First-principles data

We ran PBEsol on a substitutional Pb impurity at the Ge site (Pb_Ge) (site 2 of 3) in Ca2Pt3NiGe4 in C222 (1 in every 12 substituted) and found that its density of states within about 0.4 eV of the Fermi level is 0.523 states/eV per atom.
When a neutral vacant Se site (Va_Se) (7-fold site) in Cs2SrPb2Se4 in C2/m (27 atoms/cell) is calculated with HISS+SOC, the theoretical gap between filled and empty levels is 0.881 eV.